First-principles data

1. tetragonal rutile tin(IV) oxide, Mg-on-Sn substitution (MgSn), total magnetic moment 2 μB for q = 0 and 1 μB for q = -1: DD-r2SCAN (remark: such values missed their lab check) E(q = 0, R_eq of q = -1) − E(q = 0, R_eq of q = 0) 1.23 eV, mean number of phonons emitted (Huang–Rhys factor) on relaxing in charge state 0 from the charge -1 geometry 37, 1D effective phonon energy ħΩ, charge 0, 0/-1 CCD 29 meV, E(q = -1, R_eq of q = 0) − E(q = -1, R_eq of q = -1) 1.39 eV, mean number of phonons emitted (Huang–Rhys factor) on relaxing in charge state -1 from the charge 0 geometry 37, 1D effective phonon energy ħΩ, charge -1, 0/-1 CCD 33 meV
2. gaseous Y(allyl)3, name: tris(allyl)yttrium: ωB97X-D3(BJ) length of the shortest bond between central Y and ligand C 2.487 Å, maximum Y–C distance (central atom to ligand) 2.594 Å, allyl-Y-allyl angle 118 degrees
3. In vacancy near the HfO2/InAs(001) interface with In termination, 3.5 Å into the InAs from interface 2, the lower cation-terminated (001) face of InAs against HfO2, at a site bonded to 4 As: HSE06 (remark: one site in one model; one charge is only metastable; a nearby site is lower; a lower state of another sort isn't counted; not converged with the cell's size; this method missed its lab check) defect transition level (-1/-3) above E_V of InAs 0.73 eV, E_C − E_t (-1/-3, InAs) -0.49 eV, defect level (-1/-3) above E_V of a-HfO2 2.85 eV, (-1/-3) charge transition level below the CBM of amorphous HfO2 2.70 eV
4. cubic diamond (Fd-3m) with 0.781% substitution of C by Al (dopant density 1.4×10²¹ cm⁻³), periodically doped with neutral impurities, r2SCAN cell parameters from before doping, excluding SOC: r²SCAN (remark: not checked against measurements; its carriers are neither clearly free nor bound) doping-induced conduction band edge shift (aligned at the host cores) 0.041 eV, Bloch character retained by the conduction band edge 97 %, Al character of the CBM 1.3 %, minority-spin CBM minus majority-spin CBM 0.009 eV
5. gas-phase reaction between Si(CH3)4 and SiCl2 yielding the insertion product CH3Si(CH3)2SiCl2CH3: transition-state theory with Eckart tunneling on PW6B95-D3(BJ)//ωB97X-D3(BJ) (remark: the same calculation in ωB97M-V missed its lab check on rates; may be far slower at low pressure) log10 of the bimolecular rate constant in cm³/(molecule·s) at 100 °C (high-pressure limit) -29.0, log10 of the bimolecular rate constant in cm³/(molecule·s) at 200 °C (high-pressure limit) -26.0, log10 of the bimolecular rate constant in cm³/(molecule·s) at 300 °C (high-pressure limit) -24.1, log10 of the bimolecular rate constant in cm³/(molecule·s) at 400 °C (high-pressure limit) -22.7
6. gas-phase reaction CH3CH2N(CH3)CH3 → CH3CH2NCH3 + CH3: r2SCAN-D4//PBE0-D3(BJ) (remark: not checked against measurements) Δ_rH(298 K) 284.4 kJ/mol
7. bixbyite diindium trioxide, Sn-on-In substitution adjacent to a native O interstitial (Sn_In–O_i), charge 0, spin 1/2, on the In site with 6 O at a mean 2.19 Å, about C1 symmetry, nucleus: In with 6 O at 2.12 to 2.28 Å, 2.53 Å from the atom with the most spin: HSE06 (remark: this charge is never the stable one; the isotropic part lacks core polarization) principal ¹¹⁵In hyperfine coupling constant of smallest magnitude -97.9 MHz, intermediate-magnitude principal value of the ¹¹⁵In hyperfine tensor -108 MHz, ¹¹⁵In HFC tensor principal value of greatest magnitude -108 MHz
8. CH3NC(CH3)NCH* → CH2NC(CH3)NCH* + H* on Al/Ru-terminated RuAl(110): RPBE//rev-vdW-DF2 (remark: not checked against measurements) energy of reaction with all species adsorbed separately 0.26 eV
9. otherwise Cl-terminated Ge(001)-(2×1), reaction H2O(g) → OH* + H* (dissociative adsorption) at the two atoms of one dimer (bare Ge and bare Ge), 2.56 nm² supercell: HSE06-D3(BJ)//r2SCAN+rVV10 (remark: r2SCAN+rVV10 missed its lab check on barriers) activation energy from the adsorbed state 1.29 eV, apparent activation energy (TS relative to the separated reactants) 0.19 eV, activation energy for the back reaction 1.46 eV
10. beta-trisilicon tetranitride (P6_3/m), Al-on-Si substitution adjacent to a Ti-on-Si substitution (AlSi–TiSi), q = -1: r²SCAN q_Bader(N) for one atom 0.9 Å from the defect center -1.99 e, q_Bader(N) for one atom 2.2 Å from the defect center -2.09 e, q_Bader(N) for one atom 2.3 Å from the defect center -2.32 e, mean Bader charge on 2 Si atoms at 2.6 Å from the defect centre 3.08 e, q_Bader(N) for one atom 2.7 Å from the defect center -2.07 e, q_Bader(N) for one atom 2.9 Å from the defect center -2.32 e
11. trinickel aluminide (Pm-3m), randomly distributed Ni_Al substitutional defects, 2.9 per 100 lattice sites, i.e. 12% of the Al sublattice, ferromagnetic initialization, static lattice, directionally averaged, two-current model: LDA + Kubo-Greenwood on PBEsol geometries (remark: the extrapolation to zero broadening is over 20% unsure; spin mixing could raise it; spin-orbit coupling, which is left out, would probably raise it; functionals differ widely on it; any ferromagnetism of this host is weak, and may not be real) residual resistivity ρ_0 40.8 micro-ohm cm, residual resistivity per unit defect concentration 14 μΩ cm per % of sites
12. an S vacancy with added N near the interface of amorphous HfO2 on monolayer WS2, 1.5 Å into the monolayer WS2 from interface 1: HISS (remark: one site in one model; shallow levels aren't counted) charge state of lowest formation energy for E_F at the WS2 monolayer VBM 0.00 e, stable charge state with the Fermi level at the conduction band minimum of monolayer WS2 -1 e